Calculated properties

[hybrid DFT (HSE06)] Ga2GeO5 [Pnnm]: lattice contribution to the thermal conductivity at 300 K, maximum over all directions (Boltzmann transport, HSE06) = 5.29 W/(m K)
[r²SCAN+U] Cs6MnHfO6 [P21]: ΔE_f = -2.00 eV per atom
[r²SCAN+rVV10] BiAl2S4 [P4/nnc]: K_0 = 29 GPa
[hybrid DFT (HSE06)] ZrTeSe2 [Pnma], carriers: both: smallest HSE06 direct gap between the top two valence bands near the band edge = 0.05 eV, HSE06 contrast between electron and hole directions = 90.7, heavier-carrier mean m* from HSE06 = 0.51 m0
[r²SCAN+rVV10] Tl2PbS2 [R-3m], (0001) surface: E_vac − E_VBM = 3.82 eV
[r²SCAN+rVV10] Rb2TiAl2P4 [P42/mcm]: total magnetic moment per atom = 0.00 μ_B/atom
[DFT (r2SCAN)] Zr3Nb2WC6 [C2/m]: theoretical density = 8.34 g cm⁻³, atomization energy per atom = 7.68 eV per atom, total density of states (TDOS) at E_F = 0.30 per eV per atom
[DFT (r2SCAN)] Sr2AlSiBO7 [P2_1]: volume per atom = 12.3 Å³/atom
[DFT (r2SCAN)] Be2PN3 [Imm2], temperature: 300: c-axis lattice thermal conductivity at 300 K from the Boltzmann transport equation with r2SCAN = 139.35 W/(m K)
[DFT (r2SCAN)] ilmenite AgSbO3 [R-3]: electronic dielectric constant = 4.44, frequency of the lowest Γ-point optical mode = 73 cm⁻¹, highest Γ-point phonon frequency including LO–TO splitting = 648 cm⁻¹
[r²SCAN+rVV10] Sc4SeS5 [Pmmm], temperature: 300, grain: 20: maximum directional lattice thermal conductivity at 300 K from the Boltzmann transport equation with r2SCAN = 12.28 W/(m K), isotopically pure average lattice thermal conductivity at 300 K (r2SCAN, BTE) = 9.39 W/(m K), four-phonon contribution to the total scattering rate of heat-carrying phonons at 300 K (BTE, r2SCAN) = 9.8 %, MFP below which phonons contribute 50% of κ_lat at 300 K (r²SCAN, BTE) = 31.5 nm, a-axis lattice thermal conductivity at 300 K (r2SCAN, phonon BTE) = 12.28 W/(m K), κ_L along b at 300 K (r2SCAN, phonon BTE) = 9.84 W/(m K)
[DFT (r2SCAN)] CaTaS3 [Pnma]: K_0 = 70 GPa
[DFT (r2SCAN)] TaMo [Imma]: shear modulus = 98 GPa, tensile modulus = 258 GPa
[hybrid DFT (HSE06)] CaTi2O4 [Cmcm]: calculated band gap = 0.00 eV
[r²SCAN+rVV10] ZnSnAs2 [P-42c], (201) surface (remark: perhaps lowered by a distortion): surface energy = 0.92 J/m^2
[Boltzmann equation in PET-MAD, on a structure that the potential relaxed and DFT didn't] BeGeN2 [Pmc2_1], temperature: 300, grain: 20: coherence (tunnelling) conductivity normalised to total κ_L at 300 K (BTE, MLIP force constants) = 0.10 %, relative contribution of four-phonon processes to the scattering of heat-carrying modes at 300 K, from the Boltzmann transport equation with a machine-learned potential = 1.4 %, phonon MFP at 50% of cumulative κ_L at 300 K from the Boltzmann transport equation with an MLIP = 181.6 nm, lattice contribution to the a-axis thermal conductivity at 300 K (MLFF + BTE) = 130.79 W/(m K), b-axis lattice thermal conductivity at 300 K (machine-learned interatomic potential, phonon BTE) = 64.82 W/(m K), MLIP-based BTE lattice thermal conductivity along c at 300 K = 62.92 W/(m K)
[Boltzmann equation in PET-MAD, on a structure that the potential relaxed and DFT didn't] Mg2Pt3O8 [C2/m], temperature: 300: direction-averaged lattice thermal conductivity at 300 K from the phonon BTE with a machine-learning interatomic potential = 25.76 W/(m K), κ_L along the highest-κ_L direction (BTE, MLIP, 300 K) = 37.50 W/(m K), min. principal κ_L (300 K, BTE, MLIP) = 9.66 W/(m K), max-to-min anisotropy ratio of the phonon thermal conductivity at 300 K from BTE calculations with a machine-learned force field = 3.88, direction-averaged LTC in the isotopically pure limit at 300 K (MLP-based phonon BTE) = 26.00 W/(m K), MLIP-predicted mean relative line width of the phonon modes at 300 K from the Peierls-Boltzmann equation = 1.14 %
[r²SCANh] Pb4La4Ti7O24 [R3]: volume per atom = 12.6 Å³/atom
[DFT (r2SCAN)] TaBO4 [I4_1/a], (110) surface: surface energy = 0.68 J/m^2
[DFT (r2SCAN)] La3GaO6 [Cmc2_1]: total magnetic moment per atom = 0.00 μ_B/atom
[DFT (PBEsol)] Cu3Sn2Si3P6 [I-43m]: ΔE_f = -0.14 eV per atom
[r²SCAN, of the electrons alone, at long wavelengths] AlNb3O6 [P6_322]: refractive index anisotropy (Δn) = 1.383, optical refractive index = 2.978
[hybrid DFT (HSE06)] K2TlGaSn4 [Cc]: calculated minimum direct band gap = 0.73 eV
[DFT (r2SCAN)] LiTbMgWN4 [Pc]: largest squared coupling factor of the thickness-shear mode = 69.5 %